DFT results

fcc PdH(110) slab, top layer PdH, then PdH by DFT (r2SCAN) → E_vac − E_F 4.5 eV
baddeleyite-type HfO2, pair made of lanthanum incorporated on the hafnium sublattice and silicon incorporated on the hafnium sublattice by PBE0 (remark: the host may rearrange around La_Hf–Si_Hf(+2); the host may rearrange around La_Hf(+1)) → binding energy for La_Hf[+] + Si_Hf[+] -> (La_Hf-Si_Hf)[2+] (positive means attraction) 0.95 eV
orthorhombic YCoC2 in Amm2, neutral vacant carbon site, in the carbon-rich limit by DFT (r2SCAN) → formation energy without structural relaxation 2.13 eV, ΔM_tot 0.0 μ_B
trigonal Rb2TbYO4 in P-3m1, magnesium incorporated on the yttrium sublattice by r2SCAN with HSE06 band edges (remark: 4f levels left out) → transition level ε(-/0) measured from the VBM 1.34 eV, transition level ε(-/0) measured down from the CBM 3.96 eV
monoclinic MgTi5O10 in P2_1/m by DFT (r2SCAN) → μ_0M_s 0.13 T, electron spin polarisation at ε_F 100 %
perovskite KMgF3 in Pm-3m, vacant fluorine site, growth conditions most conducive to defect formation by r2SCAN with HSE06 band edges → formation energy ΔE_f with the Fermi level at the center of the bandgap -0.86 eV
hexagonal La3AgSiSe7 in P6_3, vacant lanthanum site by r2SCAN with HSE06 band edges (remark: further charges may be stable) → transition level ε(2-/+) measured from the VBM 0.65 eV, transition level ε(2-/+) measured down from the CBM 1.71 eV, transition level ε(3-/2-) measured from the VBM 0.93 eV, transition level ε(3-/2-) measured down from the CBM 1.43 eV
bixbyite Y2O3, pair made of aluminum incorporated on the yttrium sublattice and fluorine incorporated on the oxygen sublattice by hybrid DFT (HSE06) → transition level ε(+/2+) measured from the VBM 0.64 eV, transition level ε(+/2+) measured down from the CBM 5.02 eV, transition level ε(0/+) measured from the VBM 4.99 eV, transition level ε(0/+) measured down from the CBM 0.67 eV, transition level ε(-/0) measured from the VBM 5.03 eV, transition level ε(-/0) measured down from the CBM 0.63 eV